DFT results

Compound, Space group, Method, Result, lab value
LiSrAgTe2, Pnma, r2SCAN+rVV10, crystal density 5.50 g/cm^3; ΔE vs. competing phases 45 meV atom⁻¹; E_coh 3.50 eV atom⁻¹, -
NaAlTe2, Pna21, HSE06, calculated band gap 3.06 eV, -
ThIrBr, P-3m1, r2SCAN+rVV10, E_f -1.32 eV atom⁻¹, -
rhombohedral CsGeI3, -, HSE06 with spin-orbit coupling, offset of the lowest direct bandgap above the fundamental bandgap (HSE06 hybrid functional with spin–orbit interaction) 0.01 eV; decrease in the HSE06 bandgap on including SOC 0.13 eV, -
LaBe2H7, P1, HSE06, calculated band gap 3.83 eV, -
ScFe2Si2, I4/mmm, r²SCAN, largest local moment 2.50 Bohr magnetons; magnetic polarization J 0.79 T; absolute spin polarisation at the Fermi level 7 %; energy of the lowest non-ferromagnetic order relative to the ferromagnetic state 54.9 meV per magnetic atom, -
BaSc(BO3)(CO3), P21/m, r²SCAN, crystal density 4.18 g/cm^3; E_coh 6.52 eV atom⁻¹, -
Rb2BiO3, C2, r²SCAN, E_f -1.36 eV atom⁻¹, -
Pb2ZnTeO6, R-3, r²SCAN, crystal density 9.07 g/cm^3; ΔE vs. competing phases 33 meV atom⁻¹; E_coh 3.94 eV atom⁻¹, -
TlBaO2Br, Cmcm, HSE06, E_f -1.54 eV atom⁻¹, -
double perovskite Cs2NaYbCl6, -, r²SCAN, crystal density 3.68 g/cm^3; ΔE vs. competing phases -27 meV atom⁻¹; E_coh 3.59 eV atom⁻¹, -
CsCO, I4/mmm, HSE06, calculated smallest valence-to-conduction band separation at the same k-point 3.68 eV, -
SrEuGe2, Amm2, r²SCAN, total magnetic moment per atom 1.79 Bohr magnetons per atom, -
La3BN4, Pnma, r2SCANh, calculated smallest valence-to-conduction band separation at the same k-point 1.29 eV; crystal density 6.50 g/cm^3; ΔE vs. competing phases 9 meV atom⁻¹, -
V3MoO8, Cmmm, r²SCAN, average volume per atom 10.2 Å^3/atom, -
NpOsSi, Pnma, r²SCAN, crystal density 14.13 g/cm^3; ΔE vs. competing phases -48 meV atom⁻¹; E_coh 6.35 eV atom⁻¹; DOS at E_F 0.64 per eV per atom, -
Cs2PbPdCl6, Fm-3m, r2SCANh, total magnetic moment per atom 0.00 Bohr magnetons per atom, -
CsKPt2Te4, Cm, PBE, calculated band gap 0.66 eV, -
CaNi2Pt, R-3m, PBE, E_f -0.40 eV atom⁻¹, -
MgMn2N3, P3112, r²SCAN, average volume per atom 9.1 Å^3/atom, -
SnTaS3, Pnma, r2SCAN+rVV10, crystal density 6.09 g/cm^3; E_coh 5.08 eV atom⁻¹; DOS at E_F 0.375 per eV per atom, -
NiVO3, P-1, r2SCAN+rVV10, E_f -2.10 eV atom⁻¹, -
Mn3PtC, Pm-3m, r²SCAN, calculated band gap 0.00 eV, -
Sr2MnReO6, I4/mmm, PBE, largest local moment 2.98 Bohr magnetons; magnetic polarization J 0.21 T; absolute spin polarisation at the Fermi level 69 %; energy of the lowest non-ferromagnetic order relative to the ferromagnetic state 54 meV per magnetic atom, "Sr2MnReO6 (double perovskite, P21/c): saturation moment per atom 0.28 μB (4.2 K, at 5 T)"